Computed values

Calculations on Ca5(BO3)3F (Cm) with r2SCAN yield an electron DOS effective mass of 0.61 mₑ, an effective density of states for electrons at T = 300 K of 1.2e+19 per cm³, a spacing of the two lowest CBs of 0.99 eV, a hole effective mass mh* of 3.8 mₑ, a DOS effective mass m*_DOS (holes) of 5.3 mₑ and an effective DOS Nv (T = 300 K) of 3.1e+20 per cm³.
With r2SCAN, we obtain for K₃Y₂BiO₆ (C2/m, no. 12) an electron DOS effective mass of 6.0 mₑ, an effective density of states for electrons at T = 300 K of 3.7e+20 per cm³, a spacing of the two lowest CBs of 0.91 eV, a hole effective mass mh* of 3.9 mₑ, a DOS effective mass m*_DOS (holes) of 10 mₑ and an effective DOS Nv (T = 300 K) of 8.4e+20 per cm³.